DFT results

rigid-ion Morse (force field) run on Sn2ZrBaO7 in Imma, No. 74 finished: volume = 13.6 Å³ per atom
MACE-MPA-0 (machine-learned potential) run on PbSnSi6 in R3m, No. 160 finished: bulk modulus = 60 GPa
MACE-MPA-0 (machine-learned potential) run on WSr2O5 in Pnma, No. 62, +1% equibiaxial strain in (001) finished: volume = 14.6 Å³ per atom
r²SCAN+D3(BJ) run on BiSbSeTe2, sheet, +4% biaxial strain in its plane finished: calculated smallest direct gap = 1.087 eV
DFT (PBEsol) run on NaCl-type SnSb, +1.6% equibiaxial strain in (001) finished: density = 6.877 g/cm³, mean distance to the nearest neighbour = 3.034 Å, shortest distance from Sn to its first shell of neighbours = 3.034 Å, longest distance from Sn to its first shell of neighbours = 3.094 Å, strain normal to the (001) plane = -0.368 % [experiment: unstrained SnSb (B1, Fm-3m): density = 6.94 g/cm³]
DFT (PBEsol) run on ScLiF4 in R-3m, No. 166 finished: calculated smallest direct gap = 6.060 eV
DFT (PBEsol) run on Hg2PF in R3m finished: density of states within about 0.2 eV of the Fermi level = 0.215 states/eV per atom, mean Fermi velocity = 5.433 10⁵ m/s
r2SCAN meta-GGA run on AlInNa2 in F-43m, No. 216 finished: energy of formation = -0.08 eV per atom
DFT (PBE) run on SnZnO3 in C2/m, No. 12, -2% uniaxial strain parallel to [010] finished: calculated band gap = 0.75 eV [experiment: SnZnO3 (phase not stated): band gap = 3.5 eV (1e+20 carriers per cm³)]
DFT (PBE) run on Sm3CoPt2In3 in P-6 finished: volume = 22.3 Å³ per atom
DFT-LDA run on Cd2Cs2Sb2SeS5 in Cm, No. 8 finished: calculated band gap = 1.08 eV
PBE+U run on Ni2YSrO5 in P4/mmm, No. 123 finished: largest spin moment on one atom = 1.590 μB